Calculated properties

* V5Ru4Ir in P4/mmm, #123: r2SCAN electric field gradient (EFG) V_zz at iridium nuclei 5.58 ×10²¹ V/m², η_Q(Ir) 0.00, modulus of the iridium nuclear quadrupole coupling e²Qq/h 110 MHz, highest ν_NQR(Ir) 55.1 MHz
* FeRuRh2Ir4 in P4/mmm, #123: r2SCAN electric field gradient (EFG) V_zz at iridium nuclei -2.81 ×10²¹ V/m², η_Q(Ir) 0.56, modulus of the iridium nuclear quadrupole coupling e²Qq/h 55.5 MHz, highest ν_NQR(Ir) 29.2 MHz